{"compound": "argyrodite Cu8SiSe6", "space_group": "Pmn21", "method": "HSE", "formation energy [eV/atom]": -0.31}
{"compound": "Pd3Te4", "space_group": "C2/m", "system": "interstitial B atom", "method": "r²SCAN", "binding energy of one added B atom [eV]": -2.16, "volume that one added B atom takes up [Å³]": 13.2, "change of the cell's net moment with one B atom added [μB]": 0.00}
{"compound": "Sb2AsS2", "space_group": "C2/m", "system": "interstitial Cu atom", "method": "a hydrogen-like model (on r2SCAN+rVV10's band mass)", "remark": "a hydrogen-like estimate", "defect's donor level, below the conduction-band bottom [eV]": 0.00, "defect's deepest level, from the nearer band edge [eV]": 0.00}
{"compound": "AlMg2AgSe4", "space_group": "I-42m", "method": "r²SCAN", "formation energy [eV/atom]": -1.11}
{"compound": "Ni3Zn4", "space_group": "P63/m", "method": "r²SCAN", "computed band gap [eV]": 0.00}
{"compound": "SbAsTe3", "space_group": "C2/m", "method": "r2SCAN+rVV10", "formation energy [eV/atom]": -0.07}
{"compound": "Sn2NaSe3", "space_group": "C2/m", "system": "(010)-oriented surface", "method": "r2SCAN+rVV10", "surface energy [J/m2]": 0.36}
{"compound": "LaMo6Se8", "space_group": "R-3", "method": "r²SCAN", "volume [Å³/atom]": 21.3}